monostrontium ruthenate (space group P6$_{3}$mc, #186), under 20 GPa pressure
functional: r²SCAN
ΔV/V$_{0}$: -15.94 %

Mo$_{2}$STe$_{3}$ (space group P-3m1, #164), P3m1 atomic arrangement with 14% mixed pairs
functional: rev-vdW-DF2
formation energy per atom: -0.39 eV atom⁻¹

PtU (space group Cmcm, #63), +1.2% (001) biaxial strain
functional: GGA-PBEsol
DOS within ~0.2 eV of E$_{F}$: 2.163 states/eV per atom
⟨v$_{F}$⟩: 1.383 10⁵ m/s
spin polarization ratio near the Fermi energy: 38.57 %
energy relative to the unstrained structure: 3.554 meV per atom
mean in-plane stress σ$_{∥}$ (positive = tensile): 2.490 GPa

C10H10Cl4N2Pt (space group C2/m), at 6 GPa
functional: r2SCAN+D3(BJ)
lowest optical-branch frequency at the BZ center (negative for an imaginary mode): 79.59 1/cm

AlNi$_{2}$V (space group P4/mmm, #123), +2% (001) biaxial strain
functional: r²SCAN
volume per atom: 11.8 Å³ per atom

InAuNb (space group P6$_{3}$/mmc, #194)
functional: r²SCAN
theoretical E$_{gap}$: 0.00 eV

SnCo$_{2}$Mg$_{2}$ (space group P4/mbm, #127)
functional: GGA-PBEsol
elastic stiffness c13: 55.52 GPa
elastic stiffness c33: 124.7 GPa
elastic stiffness c44: 48.21 GPa
maximum atom-resolved spin moment: 0.491 μ_B
polycrystalline Poisson's ratio ν (Hill average): 0.319
speed of sound (longitudinal, polycrystalline): 5.057 km s⁻¹

LiSb$_{3}$O$_{4}$Cl$_{2}$ (space group Amm2, #38)
functional: r²SCAN
effective mass of electrons: 0.57 m_e